Within r2SCAN+rVV10, MoFe2InN (P4/mmm) (remark: doubtful: it includes the strain energy of another functional's geometry) is found to have an E_form of -0.08 eV atom⁻¹. Within r2SCAN meta-GGA, NbSi2 (niobium disilicide) (Cmcm, No. 63) (+2.4% biaxial strain in the (001) plane) is found to have a minimum optical phonon frequency ω_min at the Γ point (imaginary modes negative) of 91.44 cm⁻¹.